Sr5Ge2P6 (Pbam), (010) surface, ending in Sr over P, from the bulk band edges by HSE06 → VBM depth below vacuum 2.15 eV
lanthanum diselenide (LaSe<sub>2</sub>) (P2<sub>1</sub>/c), (001) surface plane, LaSe<sub>2</sub>-terminated, with LaSe<sub>2</sub>, LaSe<sub>2</sub>, LaSe<sub>2</sub> and LaSe beneath, from the bulk band edges by HSE06 → VBM depth below vacuum 4.48 eV
Ba<sub>3</sub>Si<sub>2</sub>As<sub>4</sub> (C2/c), (001) surface plane, Si-terminated, with As beneath, from the bulk band edges by HSE06 → VBM depth below vacuum 4.06 eV
C<sub>12</sub>H<sub>8</sub>Ca<sub>2</sub>O<sub>6</sub> (P2<sub>1</sub>/c), (001) surface plane, terminated by H<sub>2</sub>O (out of C<sub>2</sub>H<sub>2</sub>O), with CaC<sub>2</sub>H, C, 2 C (out of C<sub>2</sub>H<sub>2</sub>O) and CO<sub>2</sub> beneath, from the bulk band edges by HSE06 → VBM depth below vacuum 6.12 eV
B-niobia, (100) surface plane, O-terminated, with Nb beneath, from the bulk band edges by r²SCAN → VBM depth below vacuum 7.92 eV [measured: Nb2O5 (phase not stated): ionisation energy = 7.79 eV]
Ba<sub>2</sub>BiAlS<sub>5</sub> (Pnma), (011) surface plane, BaS-terminated, with BiS<sub>2</sub> beneath, from the bulk band edges by r²SCAN+rVV10 → VBM depth below vacuum 5.11 eV
hafnium zirconate (HfZrO<sub>4</sub>) (P2<sub>1</sub>), (001) surface plane, O-terminated, with O and Zr beneath, from the bulk band edges by r²SCAN → VBM depth below vacuum 7.80 eV
Ag3AsS4 (I-42m), (001) surface, ending in half a plane of Ag over 2 S, from the bulk band edges by HSE06 → VBM depth below vacuum 5.84 eV
Sr<sub>3</sub>AlAs<sub>3</sub> (Cmce), (001) surface plane, Sr-terminated, with 2 Sr beneath, from the bulk band edges by HSE06 → VBM depth below vacuum 3.68 eV
SrCo<sub>4</sub>O<sub>8</sub> (C2/m), (100) surface plane, terminated by 2 O, with SrCo<sub>2</sub> beneath, from the bulk band edges by r²SCAN+U → VBM depth below vacuum 5.80 eV
MgHg<sub>2</sub>S<sub>3</sub> (Imm2), (110) surface plane, terminated by a half layer of Mg, with S beneath, from the bulk band edges by r²SCAN+rVV10 → VBM depth below vacuum 6.31 eV
BaSrCa<sub>2</sub>S<sub>4</sub> (Imma), (001) surface plane, BaCaS<sub>2</sub>-terminated, with S beneath, from the bulk band edges by HSE06 → VBM depth below vacuum 4.86 eV